Q: What does r²SCAN with half a core hole give for an O atom (neighbours Ga at 1.88 Å (which has 4 O), Zn at 1.95 Å (4 O), In at 2.13 Å (6 O), Zn at 2.16 Å (4 O)) in InGaZnO4 in a low-density amorphous state at 5.24 g/cm³ (defect-free, quenched sample 7, 1 eV broadening, energy scale calibrated to ZnO's measured peak) (remark: such values missed their lab check; a learned potential made the glass)?
A: The onset of the O K-edge absorption (where the cross-section reaches 0.25 Mb) is 532.03 eV, the centroid of the O K-edge absorption (over 528 to 548 eV) is 539.09 eV and the peak energy of the O K-edge absorption (the only peak) is 538.3 eV.

Task: estimate the r²SCAN with a full core hole result for an O atom (neighbours Ga at 1.88 Å (which has 4 O), Ga at 1.88 Å (5 O), In at 2.20 Å (5 O); 2.26 Å from the defect) at an O vacancy (charge +2; the missing O was bonded to 2 In and 2 Ga; nearest metals In at 2.0 Å, Ga at 2.3 Å, Ga at 2.4 Å, In at 2.5 Å and In at 3.5 Å) in a-InGaO (In:Ga = 1:2) (1 eV broadening, energy scale calibrated to ZnO's measured peak) (remark: such values missed their lab check; a learned potential made the glass).
Answer: onset of the O K-edge absorption (where the cross-section reaches 0.25 Mb) 532.16 eV, centroid of the O K-edge absorption (over 528 to 548 eV) 538.99 eV, peak energy of the O K-edge absorption (1st of 4 peaks) 534.2 eV, peak energy of the O K-edge absorption (2nd of 4 peaks) 535.9 eV, peak energy of the O K-edge absorption (3rd of 4 peaks) 538.9 eV and peak energy of the O K-edge absorption (4th of 4 peaks) 544.9 eV

Q: What does LAK with a full core hole on r²SCAN geometries give for an O atom (neighbours Ga at 1.89 Å (which has 5 O), Zn at 2.04 Å (4 O), In at 2.19 Å (6 O), In at 2.32 Å (7 O)) in amorphous oxide with a metal composition of In:Ga:Zn = 1:2:1 (defect-free, quenched sample 7, 1 eV broadening, energy scale calibrated to ZnO's measured peak) (remark: such values missed their lab check; a learned potential made the glass)?
A: The onset of the O K-edge absorption (where the cross-section reaches 0.25 Mb) is 531.77 eV, the centroid of the O K-edge absorption (over 528 to 548 eV) is 538.59 eV, the peak energy of the O K-edge absorption (1st of 4 peaks) is 535.6 eV, the peak energy of the O K-edge absorption (2nd of 4 peaks) is 538.7 eV, the peak energy of the O K-edge absorption (3rd of 4 peaks) is 542.2 eV and the peak energy of the O K-edge absorption (4th of 4 peaks) is 545.5 eV.

Q: What does r²SCAN with half a core hole give for an O atom (neighbours In at 2.10 Å (which has 6 O), In at 2.19 Å (6 O), In at 2.29 Å (6 O), In at 2.39 Å (6 O)) in a-InZnO (In:Zn = 5:1) (defect-free, quenched sample 6, 1 eV broadening, energy scale calibrated to ZnO's measured peak) (remark: such values missed their lab check; a learned potential made the glass)?
A: The onset of the O K-edge absorption (where the cross-section reaches 0.25 Mb) is 531.03 eV, the centroid of the O K-edge absorption (over 528 to 548 eV) is 538.18 eV, the peak energy of the O K-edge absorption (1st of 4 peaks) is 532.9 eV, the peak energy of the O K-edge absorption (2nd of 4 peaks) is 535.6 eV, the peak energy of the O K-edge absorption (3rd of 4 peaks) is 538.3 eV and the peak energy of the O K-edge absorption (4th of 4 peaks) is 543.7 eV.

Task: estimate the LAK with a full core hole on r²SCAN geometries result for an O atom (neighbours Ga at 1.82 Å (which has 4 O), Zn at 1.99 Å (4 O), Zn at 2.07 Å (4 O), Zn at 2.10 Å (4 O)) in a-GaZnO (Ga:Zn = 1:5) (defect-free, quenched sample 5, 1 eV broadening, energy scale calibrated to ZnO's measured peak) (remark: such values missed their lab check; a learned potential made the glass).
Answer: onset of the O K-edge absorption (where the cross-section reaches 0.25 Mb) 532.38 eV, centroid of the O K-edge absorption (over 528 to 548 eV) 538.67 eV, peak energy of the O K-edge absorption (1st of 3 peaks) 534.8 eV, peak energy of the O K-edge absorption (2nd of 3 peaks) 538.2 eV and peak energy of the O K-edge absorption (3rd of 3 peaks) 545.7 eV